Simulation summary

formula  system  functional  remark  Franck–Condon (vertical) charge transition level, +2 → +1, above the Si0.75Ge0.25 valence band edge [eV]  E_rel (q: +2 → +1, after the vertical transition) [eV]  ΔQ = (Σ m_i ΔR_i²)^½ between charge states +2 and +1 [amu^½ Å]
a Si vacancy near the interface of SiO2 on relaxed Si0.75Ge0.25(001)  1.2 Å into the Si0.75Ge0.25 from interface 1, at a site bonded to 1 Ge + 1 O + 2 Si  HSE06  one site in one model; one charge is only metastable; includes a wider rearrangement of the stack; the carrier is trapped on other atoms nearby; its rebonding leaves an atom further out short of a bond; this method missed its lab check; includes rebonding  0.65  1.99  26.0
Au on Si's site near the interface of pseudomorphic Si0.75Ge0.25 on Si(001)  2.0 Å into the Si from interface 1, at a site bonded to 4 Si  HSE06  one site in one model; one charge is only metastable  -0.24  0.11  2.0